| formula | space group | case | theory | remark | result |
|---|---|---|---|---|---|
| Co2 La1 Y1 | Amm2 | (010)-oriented surface, 10.0 Å thick film | WC | - | workfunction 2.54 eV |
| Co2 Cu1 Pt3 | P4/mmm | - | EAM (force field) | - | atomic volume 12.9 Å³ per atom |
| In5 Nb2 | P4/mbm | - | PET-OMAD-S (machine-learned potential) | - | E_f -0.09 eV per atom |
| Ag1 Cu1 In4 | Cccm | Li substituting for Cu (Li_Cu), 1 in every 6 substituted | r2SCAN+rVV10 | - | near-Fermi-level density of states (DOS, window half-width ≈ 0.4 eV) 0.341 states/eV per atom |
| Hf5 Mn1 Rh4 | P4/mmm | (110)-oriented surface, 9.0 Å thick film | DFT (PBEsol) | - | surface formation energy 1.93 J/m² |
| ScHfPd6 | P4/mmm | - | mBEEF | - | atomic volume 15.5 Å³ per atom |
| Cd1 Hg1 Se2 | Cm | - | SevenNet-0 (machine-learned potential) | - | E_f -0.41 eV per atom |
| Cd3HgS2Te2 | P3m1 | (11-20) surface, 8.7 Å film | DFT (r2SCAN) | - | IP 5.67 eV |
| fluorite-type PtSn₂ | - | Ni substituting for Pt (Ni_Pt), 1 in every 8 substituted | BEEF-vdW | - | substitution energy E_sub 0.82 eV |
| Al1 Ga2 N3 | Cmc2₁ | (100)-oriented surface, 9.5 Å thick film | HSE06@PBE | - | E_vac − E_CBM 3.27 eV |
| Cd1 Hg4 S2 Se4 Zn1 | Cm | - | DFT-LDA | doubtful: it includes the strain energy of another functional's geometry | ΔH_mix relative to CdHg₂SSe₂ (Cmc21) and ZnHg₂SSe₂ (Cmc21) 2.341 meV atom⁻¹ |
| Fe2 Mn1 Ni12 Pt1 | I4/mmm | neutral Fe vacancy defect (Vac_Fe), 32 atoms per supercell | DFT (r2SCAN) | - | near-Fermi-level density of states (DOS, window half-width ≈ 0.4 eV) 0.777 states/eV per atom; spin polarization ratio near the Fermi energy -60.07 %; total magnetic moment per cell 34.61 μ_B; maximum spin magnetic moment on a single atom 3.806 μ_B |